Calculated properties

crystal & space group & case & method & remark & result \\
\hline
clean Si(111)(2×2) with adatoms & - & band of the Si-B stretch of BH3 bonded to Si (one mode per cell) at the reacting site after the step B2H6(g) → BH3* + BH3(g) (at an adatom and the nearest rest atom (bare Si and bare Si)), 1.5 nm² cell & r²SCAN+rVV10 & not checked against measurements; the product may have lower forms & IIR per cell (E ⊥ surface) 2.5 km/mol \\
reaction AlI3* → AlI2* + I* on Al-terminated θ-CuAl2(001) precovered with 15.7 Al per nm² & - & 1.46 nm² cell & optB88-vdW//rev-vdW-DF2 & the same calculation in rev-vdW-DF2 missed its lab check on clean surfaces' barriers; the clean surface's value is doubtful & transition-state destabilization relative to the clean surface, both energies referenced to the gas (positive = less stable) 0.28 eV \\
TiO2:Zn,Ta (α-PbO2 type, 1 Zn_Ti + 2 Ta_Ti per 16 f.u.) & - & lowest arrangement found, stress-free, space group C2 & HSE06 on r²SCAN+rVV10 geometries & not checked against measurements; the α-PbO2-type cell's phonons weren't tested & theoretical bandgap 4.30 eV \\
O-modified W(110) (10.6 O nm⁻² added to the bare surface) & - & recoil ejection of O from the surface, kick along the outward normal to the O atom, which has 3 O-W bonds to the surface and is outermost, 0.85 nm² cell at 0 K & r²SCAN & - & average O-W bond length to the surface before the kick 2.06 Å; atoms-in-molecules (AIM) charge on the kicked O before the impulse -1.01 e; mean Bader charge ⟨q_W⟩ of its bonding partners before the recoil 0.72 e \\
gas-phase abstraction Ir(acac)(CO)2 + O → Ir(CH3C(O)CHC(CH2)O)(CO)2 + OH & - & acac: acetylacetonate & ωB97X-D3(BJ) & - & entropy of reaction at 298 K and 1 bar 24.8 J/(mol K); ΔZPE of reaction -12.6 kJ mol⁻¹ \\
rock salt magnesium oxide & - & boron incorporated on the oxygen sublattice (B_O), neutral, 3 unpaired electrons & r²SCAN & - & B-Mg bond length (6 nearest Mg atoms) 2.21 Å; force constant k of the B–Mg stretch (6 nearest Mg atoms) 5.3 eV/Å² \\
amorphous In-Ga-O with In:Ga = 1:5 & - & O atom (bonded to 1 In and 2 Ga; 2.99 Å from the defect) at an O vacancy holding one H (charge +1; as H on metal; the missing O was bonded to 1 In and 2 Ga; nearest metals Ga at 1.8 Å, In at 2.3 Å, Ga at 3.0 Å, Ga at 3.6 Å and Ga at 3.7 Å) & HSE06 on r²SCAN geometries & such values missed their lab check; a learned potential made the glass; includes a lasting rearrangement of the glass & ¹⁷O quadrupolar coupling constant C_Q 5.26 MHz \\
O vacancy–H complex in the interface region of Al2O3 on the As-terminated (001) surface of GaAs & - & 1.8 Å into the amorphous Al2O3 from interface 1, the upper As-terminated (001) face of GaAs against Al2O3 & r²SCAN & one site in one model; its depth differs with its charge; not checked against measurements & binding energy of H relative to a free H atom (positive if bound), charge state 0 before and after binding 1.69 eV \\
amorphous InGaZnO_x (In/Ga/Zn molar ratio 5/1/6) & - & 30 In atoms, defect-free, quenched sample 7 & r²SCAN & such values missed their lab check, which had only other elements; a learned potential made the glass & mean absolute C_Q(¹¹⁵In) (all sites) 192 MHz; ⟨abs(C_Q)⟩ of ¹¹⁵In over the 15 sites with 5 In–O bonds each 210 MHz; ⟨abs(C_Q)⟩ of ¹¹⁵In over the 13 sites with 6 In–O bonds each 170 MHz \\
gaseous MoCpMe & - & name: (cyclopentadienyl)(methyl)molybdenum & G0W0@ωB97X-D3(BJ)//ωB97X-D3(BJ) & not checked against measurements & binding energy of occupied level 7 counted down from the HOMO, degenerate levels counted once 9.7 eV; binding energy of occupied level 8 counted down from the HOMO, degenerate levels counted once 9.9 eV; binding energy of occupied level 9 counted down from the HOMO, degenerate levels counted once 13.1 eV; binding energy of occupied level 10 counted down from the HOMO, degenerate levels counted once 13.3 eV; binding energy of occupied level 11 counted down from the HOMO, degenerate levels counted once 13.3 eV; binding energy of occupied level 12 counted down from the HOMO, degenerate levels counted once 14.1 eV \\
aqueous cleavage of the Si-H bond of Si-H at a corner of a ten-atom cage cut from silicon and capped with H, as on a (111) face (a cluster model of silicon) by HF2⁻ with NH4⁺ & - & 3 further explicit waters, etchant at 1 mol/L, its parts already together, direct path with no adduct & PBE0-D3(BJ)/SMD//B3LYP-D4 & this method missed its lab check & ΔGRC relative to isolated reactants (T = 25 °C) 26.9 kJ mol⁻¹; Gibbs free energy of activation for Si–F bond formation, Si–H bond cleavage and H transfer at 25 °C relative to the separated reactants 120.2 kJ mol⁻¹; relative Gibbs energy of the post-reaction complex (25 °C, separated reactants as zero) 1.7 kJ mol⁻¹ \\
EtOH adsorbed on GaN(10-10), with one OH on each top Ga and one H on each top N & - & coverage 1.01 per nm², intact & r²SCAN+rVV10 & not checked against measurements & E_ads (negative for stable adsorption) -0.81 eV \\
Si0.5Ge0.5(100), with OH on each dimer's Si and H on its Ge, on alternate sides of the row & - & band of the antisymmetric deformation of CH3 bonded to N (12 modes per cell) at the reacting site after the step O-H* + Hf(NMe2)4 → O-Hf(NMe2)3* + HNMe2, 1.2 nm² cell & r²SCAN+rVV10 & not checked against measurements; one random arrangement of the alloy; the product may have lower forms & IIR per cell (E ⊥ surface) 26 km/mol \\
HZO (HfZrO4) & Pc & magnesium incorporated on the hafnium sublattice next to strontium incorporated on the hafnium sublattice (Mg_Hf–Sr_Hf), an ordered alloy, in its lowest form at each charge & r²SCAN & not checked against measurements & Ω_rel at q = 0 12.1 Å^3; formation energy sensitivity to equibiaxial tensile strain in the (001) plane for the defect with charge 0, ∂E_form/∂ε -70 meV/%; dE_f/dε (uniaxial stress ∥ [100], tensile ε > 0, q = 0) -8 meV/% \\
amorphous In-Zn-O with In:Zn = 1:3 & - & O atom (neighbours Zn at 1.95 Å (which has 4 O), Zn at 2.12 Å (4 O), In at 2.19 Å (5 O), In at 2.35 Å (6 O); 2.2 Å from the defect) at an O vacancy (charge +2; the missing O was bonded to 1 In and 4 Zn; nearest metals Zn at 2.0 Å, Zn at 2.1 Å, Zn at 2.3 Å, In at 2.4 Å and Zn at 3.0 Å) & r²SCAN with a full core hole & such values missed their lab check; a learned potential made the glass; includes a lasting rearrangement of the glass & chemical shift of the O K absorption edge onset vs. the same atom with the defect absent 0.11 eV; change in oxygen K-edge X-ray absorption centroid energy from that of the same atom without the defect 0.01 eV \\
tetragonal hafnium silicate (HfSiO4) & I4_1/amd & phosphorus incorporated on the silicon sublattice next to yttrium incorporated on the hafnium sublattice (P_Si–Y_Hf), charge -1, spin 1/2, about C1 symmetry, nucleus: O with 1 P at 1.58 Å, 1 Hf at 2.24 Å and 1 Y at 2.32 Å, 1.58 Å from the atom with the most spin & PBEsol on HSE06 geometries & this charge is never the stable one & ¹⁷O hyperfine coupling (Axx + Ayy + Azz)/3 -8.97 MHz; anisotropic part b of the ¹⁷O hyperfine interaction (A∥ = a_iso + 2b) -3.42 MHz; oxygen-17 quadrupole coupling constant (QCC) -5.22 MHz; local spin population from Voronoi analysis 0.020 electrons \\